First-principles data

| Compound | System | Functional | Remark | Initial-state ΔBE(O 1s) vs. the O mean in the defect-free film [eV] | Initial-state chemical shift of the O 1s XPS binding energy from the same atom's defect-free value [eV] |
|---|---|---|---|---|---|
| amorphous InGaZnO4 generated with a cooling rate of 270 K/ps | O atom (bonded to 2 In and 1 Ga; 3.01 Å from the defect) at an O vacancy holding two H (charge 0; as two H on metals; the missing O was bonded to 2 In, 1 Ga and 1 Zn; nearest metals Ga at 1.8 Å, In at 2.2 Å, In at 2.3 Å, Zn at 2.3 Å and In at 3.6 Å) | r2SCAN meta-GGA | not checked against measurements; a learned potential made the glass; with the core hole its sign may differ | -0.27 | 0.00 |